compound & space group & system & functional & result \\
\hline
(010) Mg3HfTi2N6 surface & #12 & slab thickness = 9.2 Å & optB88-vdW & calculated smallest direct gap 1.280 eV \\
WSeTe & #59 & two-dimensional crystal, 2-layer & HISS & calculated band gap 1.55 eV \\
Pt2Si3 & #194 & - & LDA & density of states within about 0.4 eV of the Fermi level 0.282 states/eV per atom \\
Zr4GeC2As & - & (11-20) slab, thickness t ≈ 8 Å & r²SCAN & density of states within about 0.2 eV of the Fermi level 0.364 states/eV per atom \\